Computed values

PBEsol+DMFT predicts that CCrHfN [P4/mmm, No. 123] has a largest screened d-shell local moment in the paramagnetic phase of 2.778 Bohr magnetons and an instantaneous d-shell moment (maximum over sites) of 3.072 Bohr magnetons.